First-principles data

We ran r2SCAN molecular dynamics on one impact of a neutral 25 eV Ar atom on rearranged form of amorphous SiO2 with F (incident along the normal, on a line that passes 0.56 Å from F 1.4 Å below the top and 0.92 Å from Si 2.3 Å below the top, slab at 0 K, depths below the host's highest atom, negative above it) (remark: one trajectory, not a mean; a learned potential made the glass) and found that its projectile depth after 67.3 fs is 1.28 Å, its projectile depth after 164.5 fs is 0.66 Å, its projectile depth after 271 fs is -0.43 Å, its projectile depth after 379.7 fs is -1.56 Å and its projectile depth after 487.6 fs is -2.72 Å.

When AlEt3 adsorbed on bare amorphous InGaZnO4 (coverage 0.86 per nm², intact) is calculated with r2SCAN+rVV10 (remark: one small patch, and a learned potential made the glass; at best metastable, as a reacted form is lower in r2SCAN+rVV10), the q_ads (Bader, net) is 0.31 e and the vacuum level shift upon adsorption is -0.54 eV.